| Formula | System | Theory | Remark | Result |
|---|---|---|---|---|
| unsupported 6-cation-layer (011) slab cleaved from ferroelectric o-HfO<sub>2</sub> (Pca21) | polar axis c, 1×2 cell, with 1 × (O²⁻ added on the positive face and O²⁻ taken off on the negative face) per 74 Å² cell | r2SCAN+rVV10 | not checked against measurements | surface energy (mean of both faces) 1.98 J/m²; energy relative to the bulk monoclinic (P21/c) phase 810.3 meV per cation; energy of the crystal that it was cut from relative to the bulk monoclinic (P21/c) phase 44.8 meV per cation; energy change from the bare film (per pair of charges put on the faces, negative if favorable) -2.285 eV; vacuum level at the polarization's positive face minus that at its negative face -0.66 eV; change in ionisation energy from the bare film (from the bulk band edge, mean of both faces) -0.04 eV |
| a free-standing (111) film of 8 cation layers cut from monoclinic (P21/c) Hf0.5Zr0.5O2 | Hf and Zr in alternate planes, with 4 × (O replaced by 2 F) on each face per 49 Å² cell | one-shot HSE06 on r2SCAN+rVV10 orbitals and geometries | not checked against measurements | surface energy (mean of both faces, relative to the crystal and free HF and H2O at 0 K) -0.73 J/m²; energy relative to the bulk monoclinic (P21/c) phase and free HF and H2O at 0 K -140.0 meV per cation; energy change from the bare film (per O replaced by 2 F, taking up HF and giving off H2O, negative if favorable) -1.549 eV; change in ionisation energy from the bare film (from the bulk band edge, mean of both faces) 2.56 eV |
| free-standing ZrO<sub>2</sub> slab (parent phase: tetragonal P42/nmc, orientation: (001), cation layers: 3) | indexed on a 3.6 × 3.6 × 5.2 Å cell, bare | LDA on r2SCAN+rVV10 geometries | not checked against measurements | surface energy (mean of both faces) 1.61 J/m²; energy relative to the bulk monoclinic (P21/c) phase 919.5 meV per cation; energy of the crystal that it was cut from relative to the bulk monoclinic (P21/c) phase 54.7 meV per cation; magnitude of the difference between its faces' vacuum levels 0.01 eV |